Calculated properties

[RPBE//rev-vdW-DF2] reaction Hf(N(CH3)2)4(NH)* → Hf(HN(CH3)2)(N(CH3)2)3N* on Hf/N-terminated HfN(100) (remark: this method puts whole depositions too far uphill): energy change of the surface reaction, each species adsorbed on its own = 0.71 eV
[transition-state theory on rev-vdW-DF2//r²SCAN+rVV10] TiN(111), with a full layer of NH in the places of the next N, reaction N-H* + AlMe2(OiPr) → N-AlMe(OiPr)* + CH4 (first ligand exchange), 0.93 nm² cell (remark: r2SCAN+rVV10 missed its lab check on barriers): log k (base 10, s⁻¹) referenced to the adsorbed state, T = 100 °C = 2.9, log k (base 10, s⁻¹) referenced to the adsorbed state, T = 200 °C = 5.0, log k (base 10, s⁻¹) referenced to the adsorbed state, T = 300 °C = 6.3, log k (base 10, s⁻¹) referenced to the adsorbed state, T = 400 °C = 7.2
[HSE06 hybrid DFT] S at the C site with added H near the interface between SiO2 and 4H-SiC(11-20), 2.2 Å into the 4H-SiC from interface 1 (remark: one site in one model; shallow levels aren't counted; includes a wider rearrangement of the stack): equilibrium charge state for EF = E_VBM of 4H-SiC = 2 e, stable defect charge in the n-type limit (EF = E_CBM) of 4H-SiC = -1 e
[PBEsol on HSE06 geometries] bixbyite In2O3 (space group Ia-3), Al on In's site next to Mo on In's site, charge +2, spin 1/2, on the In site with 6 O at a mean 2.18 Å and the In site with 6 O at a mean 2.19 Å, about C1 symmetry, nucleus: Mo with 6 O at 1.81 to 2.24 Å, part of the defect and with the most spin (remark: not checked against measurements): ⁹⁵Mo nuclear quadrupole coupling constant = -2.28 MHz